Calculated properties

When La6In2GaGe (space group F222) is calculated with r²SCAN, the average DOS within approximately ±0.2 eV of the Fermi level is 0.663 states/eV per atom.

When InBi (space group P4/mmm) (at 2 GPa) is calculated with GGA-PBEsol, the average DOS within approximately ±0.2 eV of the Fermi level is 0.566 states/eV per atom.

When LuCoGe3 (space group I4mm) is calculated with HSE, the average DOS within approximately ±0.2 eV of the Fermi level is 0.222 states/eV per atom.

We ran DFT-LDA on HgCu5 (space group P-62m) and found that its average DOS within approximately ±0.2 eV of the Fermi level is 0.273 states/eV per atom.

We ran r²SCAN on BaSr4Sc (space group Amm2) and found that its average DOS within approximately ±0.2 eV of the Fermi level is 2.012 states/eV per atom.

We ran GGA-PBEsol on Ca2CuO3 (space group Immm) and found that its average DOS within approximately ±0.2 eV of the Fermi level is 0.117 states/eV per atom.

We ran r²SCAN on ZrGe (space group P63/mmc) (initial structure: wurtzite) and found that its average DOS within approximately ±0.2 eV of the Fermi level is 0.179 states/eV per atom and its energy relative to the Pnma phase is 400.5 meV atom⁻¹.

When HfNi2Si2 (space group I4/mmm) (uniaxial [100] strain of -0.75%) is calculated with HSE, the average DOS within approximately ±0.2 eV of the Fermi level is 0.322 states/eV per atom.

When Pt7Sn (space group Fm-3m) is calculated with HSE, the average DOS within approximately ±0.2 eV of the Fermi level is 0.783 states/eV per atom.

We ran GGA-PBEsol on MnCo4Al5 (space group P4/mmm) (uniaxial [100] strain of +1.5%) and found that its average DOS within approximately ±0.2 eV of the Fermi level is 0.480 states/eV per atom, its electron spin polarization in an energy window around EF is -22.95 %, its largest local magnetic moment (spin contribution) is 1.929 μB, its strain-induced change in total energy is 1.805 meV atom⁻¹ and its tension-positive uniaxial stress is 3.107 GPa.

We ran DFT-LDA on Nb4Ni3 (space group P6/mmm) (using the Nb4Au3 cell parameters) and found that its average DOS within approximately ±0.2 eV of the Fermi level is 1.292 states/eV per atom.

When Ru4CoNi3 (space group Imm2) (at 20 GPa) is calculated with BEEF-vdW, the average DOS within approximately ±0.2 eV of the Fermi level is 1.066 states/eV per atom, the electron spin polarization in an energy window around EF is -6.41 % and the largest local magnetic moment (spin contribution) is 0.885 μB.

We ran TPSS on L12 VPd3 (uniaxial [001] strain of +4.5%) and found that its average DOS within approximately ±0.2 eV of the Fermi level is 1.006 states/eV per atom, its average band velocity magnitude at EF is 2.385 10⁵ m/s, its electron spin polarization in an energy window around EF is 81.90 %, its largest local magnetic moment (spin contribution) is 1.363 μB, its strain-induced change in total energy is 12.94 meV atom⁻¹ and its tension-positive uniaxial stress is 6.867 GPa.

We ran PBEsol+SOC on Hf4CrN4 (space group I4/m) and found that its average DOS within approximately ±0.2 eV of the Fermi level is 0.290 states/eV per atom, its largest local magnetic moment (spin contribution) is 0.381 μB and its largest single-atom μ_orb (magnitude) is 0.005 μB.

When Fe2C (space group I4/mcm) (at 12 GPa) is calculated with DFT-LDA, the average DOS within approximately ±0.2 eV of the Fermi level is 1.284 states/eV per atom, the electron spin polarization in an energy window around EF is 12.22 % and the largest local magnetic moment (spin contribution) is 0.946 μB.

We ran LDA+SOC on Ru3Pt2Ni (space group C2/m) and found that its average DOS within approximately ±0.2 eV of the Fermi level is 1.220 states/eV per atom.